At the SevenNet-l3i5 (machine-learned potential) level, CdZnSi2Sb3P (P1) shows a transverse speed of sound in a polycrystal of 1.934 km/s and an elastic Debye temperature of 215.6 K.